Relaxed structures from a DFT study of a Ga vacancy near the interface of SiO2 on the polar faces of Al0.25Ga0.75N

They can include metastable forms and reference structures, such as a clean host or a free molecule. Learned potentials proposed many of the starting structures, and made any amorphous part.

A periodic cell (Al40Ga117H12N150O146Si66, charge -2, net moment 1 μB), relaxed in HSE06:
531
Lattice="11.0371 11.4701 0 -11.9201 11.4701 0 0.8757 -0.6175 24.9292" pbc="T T T"
N -2.97 7.17 0.469
N -9.165 8.831 0.452
N 2.305 8.838 0.451
N -3.436 18.646 0.529
N -6.846 11.058 0.581
N 4.623 11.067 0.609
N -2.068 4.149 0.682
N 3.3 5.711 0.724
N 0.171 6.439 0.712
N -6.046 7.926 0.685
N 5.417 7.937 0.706
N -2.511 15.629 0.691
N 5.804 16.358 0.742
N 2.86 17.182 0.724
N -0.277 17.915 0.712
N 1.04 3.388 0.844
N -0.712 9.564 0.842
N -3.683 10.319 0.841
N -5.677 16.36 0.75
N -1.162 21.028 0.849
N -1.101 1.128 0.929
N 7.784 10.329 0.877
N -10.027 11.884 0.861
N 1.447 11.888 0.876
N -1.539 12.605 0.93
N -4.686 13.373 0.865
N 6.787 13.373 0.877
N -7.78 14.156 0.942
N 0.6 14.865 0.859
N 3.699 14.164 0.961
Ga -3.442 5.403 1.245
Ga -1.174 7.712 1.229
Ga -7.374 9.296 1.22
Ga 4.094 9.303 1.236
Ga -0.317 4.692 1.342
Ga 1.93 7.031 1.274
Ga -4.246 8.505 1.296
Ga 7.217 8.517 1.337
Al -10.418 10.061 1.276
Al 1.061 10.067 1.288
Ga -5.118 11.552 1.346
Ga -8.166 12.311 1.315
Ga 3.307 12.322 1.338
Ga -3.889 16.87 1.274
Ga 1.486 18.5 1.278
Ga -1.621 19.18 1.255
Ga -2.459 2.388 1.413
Ga 2.795 3.964 1.424
Al 5.024 6.17 1.385
Al -1.981 10.855 1.434
Ga 6.351 11.559 1.377
Ga -2.899 13.864 1.413
Ga 2.354 15.443 1.44
Ga -0.759 16.17 1.353
Al 4.585 17.639 1.378
Al 0.6 1.649 1.455
Al 9.496 10.851 1.451
Al 0.157 13.128 1.469
Ga -6.007 14.635 1.498
Ga 5.473 14.642 1.51
N -3.433 5.445 3.229
N -1.188 7.722 3.202
N -4.304 8.479 3.238
N -7.359 9.226 3.206
N 4.117 9.232 3.23
N 1.116 9.987 3.2
N -1.635 19.189 3.222
N 0.671 21.449 3.187
N 0.635 1.642 3.311
N 2.817 3.999 3.35
N -0.298 4.688 3.28
N 5.018 6.22 3.28
N 1.986 7.017 3.253
N 7.168 8.486 3.275
N -2.017 10.798 3.3
N 9.457 10.791 3.317
N -5.134 11.559 3.288
N 6.34 11.561 3.318
N -8.183 12.323 3.275
N 3.294 12.33 3.3
N 0.196 13.119 3.326
N -2.932 13.88 3.348
N 8.542 13.872 3.349
N -0.739 16.164 3.291
N -3.874 16.92 3.252
N 4.575 17.687 3.271
N 1.541 18.482 3.252
N -6 14.678 3.402
N 5.476 14.678 3.416
N 2.376 15.472 3.367
Ga 1.042 3.431 3.943
Ga -2.076 4.207 3.923
Al 3.274 5.748 3.908
Ga 0.178 6.479 3.87
Ga -2.95 7.218 3.881
Al -6.043 7.988 3.859
Al 5.433 7.989 3.878
Al 2.395 8.762 3.889
Ga -0.684 9.503 3.859
Ga -3.803 10.272 3.896
Ga 7.673 10.277 3.932
Ga -6.894 11.017 3.915
Ga 4.582 11.025 3.935
Ga -9.961 11.791 3.87
Ga 1.517 11.803 3.888
Ga -1.585 12.595 3.933
Ga 9.896 12.59 3.934
Ga -7.787 14.124 3.937
Ga -2.514 15.683 3.938
Al -5.589 16.445 3.926
Al 5.888 16.45 3.923
Al 2.832 17.225 3.919
Ga -0.263 17.955 3.894
Ga -3.393 18.693 3.912
Al 1.955 20.23 3.881
Ga -1.121 20.969 3.875
Ga -4.698 13.345 3.96
Ga 6.778 13.347 3.978
Ga 3.689 14.134 3.963
Ga 0.599 14.913 3.96
N 3.252 5.757 5.802
N 0.21 6.447 5.835
N -2.926 7.235 5.822
N -6.043 8.027 5.756
N 5.429 8.029 5.782
N 2.418 8.745 5.809
N -0.686 9.517 5.801
N -3.831 10.304 5.835
N -9.976 11.803 5.799
N 1.508 11.817 5.827
N -5.578 16.445 5.814
N 5.897 16.448 5.811
N 2.809 17.234 5.812
N 1.981 20.211 5.788
N -1.126 20.978 5.812
N 1.011 3.437 5.865
N -2.021 4.207 5.861
N 7.638 10.312 5.88
N -6.866 11.008 5.864
N 4.608 11.014 5.892
N -1.586 12.585 5.862
N 9.891 12.577 5.86
N -4.712 13.315 5.883
N 6.759 13.313 5.906
N -7.793 14.125 5.861
N 3.682 14.128 5.896
N 0.567 14.92 5.885
N -2.459 15.69 5.876
N -0.236 17.925 5.854
N -3.379 18.718 5.857
Ga 2.796 3.956 6.447
Al -0.277 4.689 6.442
Al 1.95 6.982 6.414
Ga -1.15 7.741 6.44
Ga -2.039 10.781 6.445
Al -5.13 11.551 6.449
Al 1.509 18.471 6.443
Ga 0.634 1.61 6.473
Ga -3.384 5.459 6.506
Ga 5.029 6.247 6.503
Ga -4.278 8.502 6.466
Ga 7.192 8.508 6.506
Al -7.323 9.247 6.457
Al 4.158 9.257 6.456
Ga 1.069 10.039 6.458
Ga 9.456 10.773 6.462
Al 6.338 11.56 6.492
Ga -8.22 12.314 6.458
Ga 3.268 12.32 6.49
Ga 0.186 13.101 6.484
Ga -2.926 13.872 6.458
Ga 8.556 13.859 6.457
Ga -6.014 14.654 6.482
Ga 5.468 14.668 6.496
Ga 2.35 15.448 6.476
Al -0.718 16.177 6.474
Ga -3.825 16.935 6.528
Ga 4.585 17.732 6.514
Ga -1.592 19.215 6.485
Ga 0.643 21.493 6.474
N -0.275 4.66 8.319
N 1.965 6.966 8.31
N -7.264 9.22 8.341
N -5.105 11.566 8.316
N 1.515 18.45 8.321
N 0.659 1.571 8.405
N 2.824 3.926 8.373
N -3.421 5.426 8.45
N -1.151 7.765 8.376
N -4.277 8.456 8.399
N 4.196 9.236 8.365
N -10.385 10.091 8.405
N 1.084 10.103 8.421
N -2.026 10.769 8.377
N 9.46 10.756 8.388
N 6.329 11.581 8.382
N -8.262 12.378 8.379
N 3.24 12.365 8.439
N 0.217 13.054 8.424
N 8.548 13.841 8.368
N -2.931 13.86 8.368
N -6.047 14.691 8.425
N 5.436 14.708 8.443
N 2.378 15.408 8.405
N -0.718 16.144 8.351
N -1.617 19.236 8.421
N 5.085 6.247 8.488
N -6.394 6.26 8.494
N 7.151 8.483 8.462
N -3.87 16.912 8.473
Ga 0.158 6.45 8.915
Ga 2.399 8.766 8.906
Al -7.798 14.14 8.932
Al 3.684 14.165 8.941
Ga 1.053 3.376 9.024
Ga -2.04 4.149 9
Ga 3.306 5.678 9.022
Ga -3.814 10.257 8.996
Ga 7.68 10.284 9.003
Ga 4.572 11.049 9.031
Ga -6.906 11.06 8.957
Ga -1.609 12.575 8.966
Ga 9.886 12.559 8.975
Ga -4.716 13.337 8.991
Ga 6.775 13.386 9.022
Ga -2.486 15.637 9.026
Ga 2.845 17.198 9.049
Ga -0.271 17.947 8.975
Ga -2.908 7.216 9.061
Ga -0.694 9.538 9.061
Al -9.953 11.817 9.059
Al 1.524 11.852 9.055
Ga 0.602 14.87 9.061
Al -5.584 16.411 9.14
Al 5.89 16.441 9.14
Ga -3.38 18.711 9.113
Ga 1.988 20.257 9.055
Ga -1.089 21.004 9.118
Al -5.984 8.036 9.154
Al 5.443 8.008 9.153
N 0.24 6.448 10.828
N 2.368 8.701 10.844
N -6.863 11.225 10.794
N -7.85 14.213 10.766
N 3.652 14.209 10.772
N -2.006 4.053 10.904
N -3.786 10.112 10.897
N 7.688 10.302 10.917
N -1.636 12.571 10.87
N 9.866 12.574 10.875
N -4.6 13.63 10.898
N -2.469 15.585 10.938
N -0.265 17.924 10.894
N 1.825 20.146 10.902
N 1.011 3.301 10.961
N 3.246 5.724 11.001
N -2.719 7.085 10.989
N 4.528 11.033 11.013
N -9.937 11.85 10.987
N 1.552 11.864 11.015
N 6.807 13.395 10.97
N 0.557 14.763 11.011
N 2.796 17.23 11.021
N -3.382 18.713 11.045
N -5.8 8.135 11.075
N 5.352 8.087 11.14
N -0.664 9.582 11.053
N -5.6 16.411 11.098
N 5.887 16.432 11.099
N -1.093 21.05 11.08
Al 1.933 6.951 11.151
Al 1.453 18.469 11.255
Ga -8.104 12.417 11.379
Al 0.575 1.522 11.546
Ga -0.253 4.649 11.494
Ga 1.156 10.052 11.522
Ga -2.132 10.815 11.495
Ga 9.454 10.81 11.518
Ga 6.353 11.59 11.511
Ga 3.371 12.49 11.51
Al 8.591 13.811 11.542
Ga -0.703 16.151 11.545
Ga 2.759 3.881 11.637
Ga -3.281 5.323 11.63
Al -5.647 10.203 11.552
Al 0.088 12.984 11.582
Al -2.853 13.854 11.565
Ga -6.14 14.551 11.591
Ga 5.378 14.586 11.562
Ga 2.333 15.403 11.641
Ga -1.007 7.698 11.712
Ga -3.96 8.301 11.684
Ga 7.235 8.548 11.68
Al 3.953 9.341 11.659
Ga -10.217 10.014 11.725
Ga -3.753 16.884 11.665
Ga -1.554 19.229 11.729
Ga 4.993 6.223 11.799
Ga -6.482 6.396 11.783
O -6.786 13.531 13.04
O 4.579 13.453 13.025
O 2.747 9.677 13.125
O -5.223 10.835 13.087
O 0.22 1.061 13.186
H 2.787 3.835 13.166
O -0.122 5.136 13.231
H -0.737 7.848 13.221
O -0.308 12.321 13.166
O 8.822 13.611 13.246
H 2.37 15.259 13.164
O 6.483 11.42 13.284
O -2.642 13.607 13.255
O -0.573 16.584 13.299
H -1.442 19.271 13.26
O -2.809 5.192 13.366
O -3.265 16.729 13.398
O -3.703 8.715 13.468
O 7.515 8.944 13.452
O -9.753 9.827 13.502
O 4.958 6.094 13.638
O 4.482 17.643 13.611
O 9.082 11.063 13.72
O -2.587 11.054 13.757
Si 9.839 12.582 13.941
Si -4.077 10.192 13.992
Si 7.507 10.442 14.02
Si -1.718 12.502 13.958
Si -1.418 5.215 14.164
Si -1.88 16.712 14.21
Si -6.712 13.749 14.639
Si 4.71 13.749 14.631
O 2.674 19.236 14.575
Si -8.826 9.323 14.694
Si 3.028 9.255 14.708
O 5.892 14.884 14.743
O 3.241 7.669 14.763
O -7.448 10.191 14.788
O -5.582 14.921 14.848
Si 3.584 17.938 14.913
Si 4.131 6.33 14.996
O 4.421 10.003 14.961
O -1.429 6.547 15.125
O -1.31 4.013 15.232
O 3.006 5.178 15.24
O -8.199 14.128 15.173
O 3.257 14.218 15.165
O 2.502 16.737 15.191
O -1.877 18.018 15.213
O -1.812 15.477 15.253
O -0.894 1.464 15.492
O -4.781 10.275 15.465
O 6.943 10.527 15.55
O -6.251 12.449 15.464
O 5.111 12.487 15.547
O -1.335 12.915 15.475
O 0.673 14.702 15.641
O 1.143 3.21 15.737
Si -6.304 10.852 15.712
Si 2.687 3.704 15.83
O -3.793 5.618 15.839
O 1.886 9.589 15.813
Si 2.192 15.267 15.786
Si 5.392 10.93 15.851
Si -0.433 2.942 16.02
Si -0.887 14.407 15.989
Si 6.612 15.58 16.023
O -4.2 17.051 15.966
O -9.594 9.439 16.117
Si -4.821 15.535 16.131
Si -2.583 6.675 16.226
O -6.549 6.656 16.308
Si -3.003 18.127 16.343
O 5.037 6.511 16.375
O -2.864 8.273 16.466
O 8.58 8.244 16.611
O -0.576 9.659 16.595
O 7.626 14.529 16.719
O -1.076 21.114 16.749
O -3.793 14.461 16.756
Si 0.944 9.407 17.133
O 5.4 15.799 17.079
O -6.754 10.561 17.246
Si -2.03 9.4 17.285
O -5.983 15.699 17.253
Si 0.424 20.825 17.329
O 2.989 3.773 17.397
Si 9.397 9.387 17.433
O 4.95 10.587 17.361
O 2.414 15.339 17.366
O -2.914 10.739 17.54
O -0.92 3.051 17.578
O -1.305 14.485 17.571
Si 5.057 17.291 17.605
Si 5.572 5.729 17.724
O -2.089 6.18 17.69
O 8.518 10.727 17.7
O -2.475 17.638 17.797
O 1.053 7.946 17.878
Si -2.483 2.987 18.053
Si -2.857 14.407 18.08
O 0.482 19.368 18.075
O 1.372 10.544 18.228
O -4.636 6.31 18.436
O -10.188 10.511 18.402
O 6.896 6.25 18.562
Si 2.636 16.094 18.748
O 3.882 17.131 18.699
Si 3.094 4.597 18.755
O 4.358 5.616 18.776
O -1.622 8.932 18.786
Si -6.646 11.002 18.791
O 1.786 5.536 18.935
Si -3.13 5.801 18.869
Si 4.903 11.013 18.912
Si -3.525 11.481 18.869
O -3.079 13.022 18.859
O 8.339 13.084 18.858
O -2.11 20.418 18.944
O -2.974 4.191 19.04
O -5.105 11.38 19.019
Si 7.97 11.531 19.014
Si -3.509 17.213 18.967
O -7.522 12.352 19.062
O 3.999 12.351 19.08
O -3.335 15.6 19.086
O 1.34 16.993 19.103
Si 1.337 7.06 19.233
O 6.406 11.402 19.28
Si 0.888 18.515 19.397
O -7.092 9.742 19.741
O 3.311 3.416 19.825
O 4.376 9.732 19.775
Si 1.181 11.092 19.755
O 2.943 14.881 19.761
Si -10.296 11.087 19.91
O 2.559 7.789 19.995
O 1.635 12.628 19.982
O 2.06 1.165 20.074
Si -1.587 9.848 20.128
Si -8.372 13.309 20.076
Si 3.119 13.311 20.058
O 2.132 19.284 20.079
O -2.639 6.523 20.226
O 0.039 6.891 20.21
O -2.918 10.741 20.181
O -0.364 10.897 20.158
Si 9.889 9.86 20.286
O 8.633 10.857 20.331
O -3.039 17.914 20.34
O 11.154 10.848 20.407
O -0.371 18.351 20.418
Si -8.216 9.116 20.737
Si 3.206 9.089 20.699
O 2.056 10.22 20.795
O -9.331 10.271 20.909
Si -1.35 7.131 20.997
Si -1.794 18.585 21.124
O -1.49 8.724 21.264
O -2.001 20.169 21.389
O 3.899 13.347 21.469
O -7.531 13.356 21.453
O -6.106 11.211 22.089
O 5.332 11.208 22.114
O 3.608 8.642 22.213
O -7.804 8.668 22.254
O -1.419 6.458 22.5
Si -6.659 12.625 22.574
Si 4.798 12.635 22.585
O -1.853 17.932 22.631
O 5.36 4.205 23.23
O -5.307 8.631 23.167
O 6.113 8.642 23.184
O 4.92 15.673 23.228
O -0.009 4.307 23.286
O 2.765 4.704 23.347
O 1.552 7.319 23.268
O -0.439 15.761 23.289
O 1.151 18.775 23.251
O -1.245 1.921 23.373
O -2.693 4.09 23.384
O -4.074 6.254 23.395
O 7.38 6.252 23.429
O -5.48 13.416 23.36
O -1.7 13.397 23.386
O 5.996 13.417 23.351
O -3.137 15.568 23.397
O 2.325 16.168 23.354
O 1.551 0.853 23.502
Ga -5.444 10.369 23.528
O 1.114 12.344 23.512
O 4.67 6.617 23.558
O -2.723 8.329 23.566
O 8.681 8.326 23.637
Si 2.707 8.378 23.556
O -1.127 10.35 23.625
O 10.323 10.335 23.646
Ga 6.013 10.381 23.553
O -3.699 10.901 23.572
O 7.758 10.904 23.6
O 4.244 18.083 23.55
Si 2.29 19.841 23.562
Ga 1.206 5.573 23.691
Si -2.517 6.742 23.659
O -9.45 9.848 23.697
O 2.041 9.872 23.683
O -7.792 12.129 23.703
O 3.683 12.157 23.736
Ga -4.899 15.19 23.731
Ga 6.581 15.185 23.726
Ga 0.764 17.042 23.69
Si -2.993 18.214 23.737
Si -1.26 3.461 23.797
Si -5.319 7.232 23.845
Si -1.704 14.939 23.806
Ga -0.193 0.578 23.883
Si 4.212 5.079 23.856
Si 6.139 7.244 23.864
Ga -0.631 12.065 23.885
Si 3.773 16.548 23.856
Si -2.597 9.853 24.004
Si 8.854 9.854 24.043
Si -9.189 11.406 24.034
Si 2.289 11.424 24.05
H 1.943 2.752 24.751
H 0.111 9.047 24.752
H -3.841 12.728 24.771
H 7.623 12.718 24.784
H 1.505 14.231 24.766
H -0.345 20.503 24.759
H -6.81 13.573 24.858
H 4.66 13.575 24.877
